First-principles data

monoclinic CaIrGaAl intermetallic (space group C2/m, no. 12) was studied in PET-OMAD-S (machine-learned potential) (remark: without LO-TO splitting), where its highest zone-center phonon equals 323 cm⁻¹.
A C substitutional on P (site 2 of 2) in monoclinic Al3P2As (space group P2_1, no. 4) (1 out of 16) was studied in HSE06 (remark: doubtful: it includes the strain energy of another functional's geometry), where its substitution energy equals 3.08 eV.
A neutral B interstitial in MgY3Pd4 (space group P4/mmm) (32-atom cell) was studied in HSE06, where its density of states within about 0.4 eV of the Fermi level equals 0.409 states/eV per atom.
BaScP (space group P4/nmm) was studied in PBEsol, where its bulk modulus equals 26 GPa.
Within revTPSS, a Zn substitutional on Cd in tetragonal cadmium diarsenide (space group I4_122, no. 98) (1 out of 8) (remark: doubtful: it includes the strain energy of another functional's geometry) is found to have a substitution energy of 0.01 eV.
The (11-20) facet of rhombohedral BaNiGa2 intermetallic (space group R-3m, no. 166) (10.4 Å slab) was studied in r2SCAN-L (remark: doubtful), where its density of states within about 0.2 eV of the Fermi level equals 0.914 states/eV per atom.
Within LDA, rhombohedral hafnium(IV) telluride (space group R-3m, no. 166) is found to have a density of states within about 0.2 eV of the Fermi level of 0.263 states/eV per atom and a mean Fermi velocity of 4.664 10⁵ m/s.
a (11-20)-oriented rhombohedral Hf3ZrCN2 surface (space group R3m, no. 160) (6.4 Å slab) was studied in HSE06, where its calculated band gap equals 0.00 eV.